First-principles data

Formula  Space group  System  Theory  Remark  Result
Mg5Rh6Sn  C2/m, no. 12  neutral carbon at an interstitial site, 36-atom cell, from the pure elements  PBEsol  -  formation energy 1.65 eV
Ag3BaTe3  R-3, no. 148  neutral barium-site vacancy, 28-atom cell, from the pure elements  HSE06  doubtful: it includes the strain energy of another functional's geometry  formation energy 5.41 eV
C2SiZr  P3m1, no. 156  nitrogen-on-carbon substitution (site 4 of 8), 12.5% N  PBEsol  doubtful: the moment doesn't fit the electron count, so bands are partly filled on this k-mesh  theoretical gap between filled and empty levels 0.000 eV
SrBi2O4  C2/m  -  AK13  -  theoretical widest gap near the Fermi level 3.438 eV; theoretical gap between filled and empty levels 3.438 eV
Ra2Sn  Fm-3m, no. 225  -  HSE06  -  theoretical smallest direct gap 0.518 eV
silver(I) tricyanomethanide  Ima2, no. 46  arsenic-on-carbon substitution (site 3 of 3), 1 in 32  rVV10  doubtful: the cell isn't fully relaxed  net spin moment of the cell 1 μB; largest spin moment on one atom 0.274 μB
Sn2Sr  P-3m1, no. 164  lead-on-tin substitution, 1 in 18  r2SCAN  -  lattice constant a 4.593 Å; lattice constant c 5.452 Å; mean distance from the doped site to its 3 nearest neighbours 2.983 Å; change in volume per atom 0.284 %
Sr3Ga4  Immm  (100) surface, 6.4 Å film  HSE06  -  work function 2.83 eV
F6NiRh  R-3, no. 148  oxygen-on-fluorine substitution, 4.17% O  r2SCAN  doubtful: two programs disagree under PBEsol  net spin moment of the cell 11 μB
GaAl4P2As3  I-4m2  -  r2SCAN+rVV10  -  theoretical band gap 1.78 eV
Bi2GeTe4  R-3m, no. 166  tungsten-on-bismuth substitution, 1 in 8  HSE06  doubtful: it includes the strain energy of another functional's geometry  substitution energy 1.78 eV
MnV3  Pm-3n, no. 223  neutral vanadium-site vacancy, 32-atom cell  HSE06  -  density of states within about 0.4 eV of the Fermi level 0.716 states/eV per atom
ScAg2Sb  P4/mmm  neutral Sb vacancy, 32-atom cell  r2SCAN+SOC  -  density of states within about 0.4 eV of the Fermi level 0.396 states/eV per atom
NbTe8V2W  Pmm2, no. 25  -  HSE06  -  theoretical band gap 0.00 eV
Cu3Pd4Sn2  C2/m, no. 12  -  PET-MAD-S 1.6 (machine-learned potential)  -  shear modulus (Hill average) 26.88 GPa; Young's modulus (Hill average) 75.28 GPa; Poisson's ratio (Hill average) 0.400; longitudinal speed of sound in a polycrystal 3.928 km/s; transverse speed of sound in a polycrystal 1.601 km/s; elastic Debye temperature 218.7 K
(001)-oriented Cu2RhSe4 surface  P2/m, no. 10  5.7 Å film  r2SCAN  -  work function 5.24 eV